[HSE06 ΔSCF on r²SCAN+rVV10 geometries] clean InP(110), F atom (bonded to In of the surface) of the adsorbed product of the step WF6 → WF5* + F*, coverage 0.68 × 10¹⁴ cm⁻² (remark: not checked against measurements; the product may have lower forms): ΔBE(F 1s) vs. F bonded to W in WF6(g) = -6.13 eV
[HSE06 on r²SCAN geometries] non-crystalline Ga-Zn oxide of metal composition Ga:Zn = 1:2, O atom (bonded to 3 Zn; 3.40 Å from the defect) at an O vacancy holding one H (charge +1; as H on metal; the missing O was bonded to 1 Ga and 3 Zn; nearest metals Ga at 1.9 Å, Zn at 2.0 Å, Zn at 2.5 Å, Zn at 2.6 Å and Zn at 3.5 Å) (remark: such values missed their lab check; a learned potential made the glass): oxygen-17 quadrupolar coupling C_Q = 3.00 MHz
[LDA] polar orthorhombic (Pca21) ZrO2 with Be on 3.12% of the cation sites and compensating vacancies on 1.56% of the O sites, (111) film at 0% biaxial strain, one quasi-random Zr31BeO63 cell, uniform polarization reversal through the tetragonal structure (remark: not checked against measurements): switching barrier Eb = 19.1 meV per formula unit, E_reversed − E_initial (dopants fixed in place) = 3.7 meV per formula unit, spontaneous polarization Ps (half the switched charge along c) = 51.5 μC cm⁻²
[PBEsol on HSE06 geometries] zinc-blende SiGe, Si-site Cd (Cd_Si), an ordered alloy, charge 0, spin 1, about C3v symmetry, nucleus: Cd with 4 Ge at 2.50 to 2.60 Å, part of the defect, 2.6 Å from the atom with the most spin (remark: the ground state is unsure; probably depends on the cell's size): Voronoi spin population of the atom = 0.143 electrons